Computed values

PBE+D3(BJ) gives a sheet of alpha-antimony tritelluride (N = 2 layers) an electron affinity of 4.24 eV.
DFT-PBEsol predicts that Si2CGe (11-20) [R3m] (t_film = 6.8 Å) has a work function of 4.61 eV.
PET-OMat-S (machine-learned potential) predicts that the (001) surface of WSBr [F-43m] (10.1 Å film) has a surface energy of 0.20 J/m².
DFT (r2SCAN) predicts that a neutral C vacancy defect (Vac_C) (site 2 of 3) in ordered Ta0.6Nb0.4C [C2/m] (30-atom supercell, referenced to the pure elements) (remark: doubtful: it includes the strain energy of another functional's geometry) has a defect formation energy of 0.50 eV.
DFT-PBE gives Cd substituting for Al in Cr2AlB2 [Cmmm] (under +1% of biaxial strain in the (100) plane (on the ordered crystal's own axes), 1 in 5) a density of states within about 0.4 eV of the Fermi level of 0.594 states/eV per atom.
DFT-PBEsol predicts that the (11-20) surface of RbBa2PCl2 [P-6m2] (4.5 Å film) has an electron affinity of 1.89 eV.
DFT-PBEsol predicts that the (100) surface of Sr2Bi [I4/mmm] (7.5 Å film) has a work function of 2.73 eV.
PBE+D3(BJ) gives a sheet of ordered SnS1.5Se0.5 [C2/m] (N = 2 layers) a cleavage energy of 0.33 J/m².
DFT (r2SCAN) predicts that MnP-type nickel monosilicide (001) (t_film = 5.5 Å) has a surface energy of 2.02 J/m².
BLYP predicts that a neutral Sc vacancy defect (Vac_Sc) in ordered Sc0.5Al0.5N [P3m1] (calculated in a cell of 36 atoms) has a net spin moment of the cell of 3.001 μB and a largest spin moment on one atom of 0.461 μB.
DFT-PBEsol predicts that CuAu2Pt3 [C2/m] has a lattice constant a of 9.354 Å, a lattice constant b of 2.774 Å, a lattice constant c of 7.656 Å, a density of 19.19 g/cm³, a mean distance to the nearest neighbour of 2.692 Å and a β of the conventional cell of 114.8 °.
DFT-PBE gives the (111) surface of L12 MnPt3 [Pm-3m] (8.9 Å film) a work function of 5.12 eV.
DFT-PBE predicts that Ag6InLiO4 [R-3m] has a volume of 18.6 Å³ per atom.
DFT (r2SCAN) predicts that the (101) surface of PtCuAl4 [P4/mmm] (6.7 Å film) has a density of states within about 0.2 eV of the Fermi level of 0.316 states/eV per atom.
DFT-PBEsol gives a neutral Cu vacancy defect (Vac_Cu) (2-fold site) in paramelaconite (Cu4O3) (calculated in a cell of 28 atoms) (remark: doubtful) a net spin moment of the cell of 0.085 μB.
DFT-PBE gives SnHfCaBaO6 [I-4] a highest zone-centre vibration of the computed cell of 742.4 cm⁻¹.
rev-vdW-DF2 gives a sheet of tin tetrafluoride [I4/mmm] (N = 2 layers) an electron affinity of 7.37 eV.
hybrid DFT (HSE06) predicts that the (11-20) surface of MgCd2O3 [P3m1] (3.5 Å film) has an ionization potential of 6.51 eV.
SevenNet-l3i5 (machine-learned potential) gives neutral interstitial H (H_i) in carbon [Fmmm] (48-atom supercell, referenced to the pure elements) (remark: doubtful: it includes the strain energy of another functional's geometry) a defect formation energy of 1.77 eV.
rev-vdW-DF2+U gives the (100) surface of TiIrO4 [Cmmm] (6.4 Å film) a work function of 5.92 eV.
DFT-PBE predicts that the (11-20) surface of delafossite LaCuO2 [R-3m] (3.9 Å film) has an electron affinity of 1.83 eV.
DFT-PBEsol gives a neutral Cr vacancy defect (Vac_Cr) in MnCrO4 [Cmmm] (24-atom supercell, referenced to the pure elements) a defect formation energy of 6.50 eV.
optB88-vdW predicts that 2H-gallium monosulfide (remark: doubtful: it includes the strain energy of another functional's geometry) has an energy of formation of -0.79 eV per atom. In experiments on it, the formation enthalpy is -209.2 kJ/mol (hexagonal, 298 K).
DFT-PBEsol predicts that a neutral Te vacancy defect (Vac_Te) in ordered Cd0.25Mg0.75S0.75Te0.25 [P3m1] (32-atom supercell, referenced to the pure elements) has a defect formation energy of 2.46 eV.